DFT results

Ca2Pt4CuP3 (No. 115) / DFT-r2SCAN / interband imaginary permittivity ε″ at 3 eV: 9.3 / interband imaginary permittivity ε″ at 5 eV: 6.5
Y6As5 (No. 12) / r2SCAN+rVV10 / interband imaginary permittivity ε″ at 3 eV: 8.4 / interband imaginary permittivity ε″ at 5 eV: 8.6
eta-AuSn4 (No. 68) / DFT-r2SCAN / interband imaginary permittivity ε″ at 0.5 eV: 99 / interband imaginary permittivity ε″ at 0.75 eV: 78 / interband imaginary permittivity ε″ at 1 eV: 78 / interband imaginary permittivity ε″ at 1.25 eV: 59 / interband imaginary permittivity ε″ at 1.5 eV: 53 / interband imaginary permittivity ε″ at 2 eV: 37
Y3Sc (No. 44) / DFT-r2SCAN / interband imaginary permittivity ε″ at 3 eV: 9.7 / interband imaginary permittivity ε″ at 5 eV: 3.9